{"formula": "Cu₁₆Cd₇PdSi₈Te₈S₂₄ (221)", "sg": "Cm", "xc": "DFT (r2SCAN)", "remark": "may be polar", "surface energy per unit area [J/m²]": 0.45}
{"formula": "CuV2O6", "sg": "Pbcn", "case": "(210) surface", "xc": "r2SCAN+U+rVV10", "surface energy per unit area [J/m²]": 0.92}
{"formula": "TiSeS (110)", "sg": "Imma", "xc": "DFT (r2SCAN)", "surface energy per unit area [J/m²]": 0.41}
{"formula": "B₂SO₆ (010)", "sg": "P2₁/c", "xc": "r2SCAN+rVV10", "surface energy per unit area [J/m²]": 0.32}
{"formula": "Si33C31", "sg": "P-43m", "case": "(211) surface", "xc": "DFT (r2SCAN)", "remark": "may be polar", "surface energy per unit area [J/m²]": 3.62}
{"formula": "Sr4SiP4", "sg": "P-43n", "case": "(210) surface", "xc": "r2SCAN+rVV10", "remark": "may be polar", "surface energy per unit area [J/m²]": 0.94}
{"formula": "Ag₂HgGeSeS₃ (111̄)", "sg": "Cm", "xc": "DFT (r2SCAN)", "surface energy per unit area [J/m²]": 0.32}
{"formula": "Ba₂In₂O₅ (barium indate)", "sg": "I4₁22", "case": "(211) surface plane", "xc": "DFT (r2SCAN)", "surface energy per unit area [J/m²]": 0.84}